## BiSc3S6 (R3)
DFT (r2SCAN) results
net magnetization: 0.00 μB/atom

## Mg6Zr2C (R-3m)
DFT (r2SCAN) results
net magnetization: 0.00 μB/atom